polar orthorhombic (Pca21) ZrO2 with Ce on 6.25% of the cation sites, (001) film, +3% biaxial strain, Zr30Ce2O64 SQS cell, homogeneous polarization switching via the tetragonal phase by r2SCAN+rVV10 (remark: not checked against measurements; the tetragonal structure is no minimum here, so the path may pass by others) => energy of the reversed state relative to the start, with the dopants left in place 2.7 meV per formula unit, spontaneous polarization (half the charge switched along c) 37.8 μC/cm²
vacancy-compensated Mg-doped Pca2₁ HfO2, Mg on 3.12% of cation sites and vacancies on 1.56% of O sites, uniform switching with polar-spacer interchange, (001) film, ε_biax = +2%, one quasirandom Hf31MgO63 cell by r2SCAN+rVV10 (remark: not checked against measurements) => energy of the reversed state relative to the start, with the dopants left in place 10.8 meV per formula unit, spontaneous polarization (half the charge switched along c) 44.1 μC/cm²
polar orthorhombic (Pca21) ZrO2 with uncompensated vacancies on 1.56% of the O sites, (001) film at +2% biaxial strain, Zr32O63 cell, uniform polarization reversal through the tetragonal structure by GGA-PBEsol (remark: not checked against measurements) => energy of the reversed state relative to the start, with the dopants left in place 0.1 meV per formula unit, spontaneous polarization (half the charge switched along c) 48.2 μC/cm²
polar orthorhombic (Pca21) Hf0.5Zr0.5O2 with Sr on 6.25% of the cation sites and Nb on 12.5% of the cation sites, stress-free, single Hf13Zr13Nb4Sr2O64 special quasirandom structure, collective polarization reversal through the nonpolar tetragonal intermediate by r2SCAN+rVV10 (remark: not checked against measurements) => energy of the reversed state relative to the start, with the dopants left in place -20.1 meV per formula unit, spontaneous polarization (half the charge switched along c) 50.7 μC/cm²
polar orthorhombic (Pca21) ZrO2 with Y on 6.25% of the cation sites and Nb on 6.25% of the cation sites, (001) film, +2% biaxial strain, Zr28Y2Nb2O64 SQS cell, homogeneous polarization switching via the tetragonal phase by r2SCAN+rVV10 (remark: not checked against measurements; the tetragonal structure is no minimum here, so the path may pass by others) => energy of the reversed state relative to the start, with the dopants left in place -3.1 meV per formula unit, spontaneous polarization (half the charge switched along c) 44.1 μC/cm²
Pca2₁ Hf0.5Zr0.5O2 with 6.25% La on cation sites and 3.12% H on anion sites, unstressed, a single quasi-random Hf15Zr15La2O62H2 supercell, uniform P reversal in which polar and spacer layers trade places by DFT-LDA (remark: not checked against measurements) => energy of the reversed state relative to the start, with the dopants left in place 35.2 meV per formula unit, spontaneous polarization (half the charge switched along c) 52.8 μC/cm²
polar orthorhombic (Pca21) HfO2 with Sr on 3.12% of the cation sites and Ta on 6.25% of the cation sites, unstressed, a single quasi-random Hf29Ta2SrO64 supercell, uniform P reversal in which polar and spacer layers trade places by r2SCAN+rVV10 (remark: not checked against measurements) => energy of the reversed state relative to the start, with the dopants left in place -0.2 meV per formula unit, spontaneous polarization (half the charge switched along c) 53.9 μC/cm²
polar orthorhombic (Pca21) HfO2 with Y on 6.25% of the cation sites and compensating vacancies on 1.56% of the O sites, (001) film at +1% biaxial strain, one quasi-random Hf30Y2O63 cell, uniform polarization reversal through the tetragonal structure by r2SCAN meta-GGA (remark: not checked against measurements; the tetragonal structure is no minimum here, so the path may pass by others) => energy of the reversed state relative to the start, with the dopants left in place 16.6 meV per formula unit, spontaneous polarization (half the charge switched along c) 44.0 μC/cm²
vacancy-compensated Sc-doped Pca2₁ HfO2, Sc on 6.25% of cation sites and vacancies on 1.56% of O sites, (001) film, +3% biaxial strain, Hf30Sc2O63 SQS cell, homogeneous polarization switching via the tetragonal phase by r2SCAN meta-GGA (remark: not checked against measurements; the tetragonal structure is no minimum here, so the path may pass by others) => energy of the reversed state relative to the start, with the dopants left in place 7.3 meV per formula unit, spontaneous polarization (half the charge switched along c) 35.2 μC/cm²
polar orthorhombic (Pca21) HfO2 with Y on 12.5% of the cation sites and Mo on 6.25% of the cation sites, unstressed, a single quasi-random Hf26Y4Mo2O64 supercell, uniform P reversal in which polar and spacer layers trade places by r2SCAN+rVV10 (remark: not checked against measurements) => energy of the reversed state relative to the start, with the dopants left in place 8.5 meV per formula unit, spontaneous polarization (half the charge switched along c) 48.0 μC/cm²
vacancy-compensated Be-doped Pca2₁ ZrO2, Be on 3.12% of cation sites and vacancies on 1.56% of O sites, (001) film, +2% biaxial strain, Zr31BeO63 SQS cell, homogeneous polarization switching via the tetragonal phase by GGA-PBEsol (remark: not checked against measurements; the tetragonal structure is distorted) => energy of the reversed state relative to the start, with the dopants left in place 0.7 meV per formula unit, spontaneous polarization (half the charge switched along c) 40.1 μC/cm²
polar orthorhombic (Pca21) Hf0.5Zr0.5O2 with Be on 3.12% of the cation sites and compensating vacancies on 1.56% of the O sites, (001) film at +2% biaxial strain, one quasi-random Zr16Hf15BeO63 cell, uniform polarization reversal with the polar and spacer layers swapping roles by r2SCAN+rVV10 (remark: not checked against measurements) => energy of the reversed state relative to the start, with the dopants left in place -4.9 meV per formula unit, spontaneous polarization (half the charge switched along c) 40.7 μC/cm²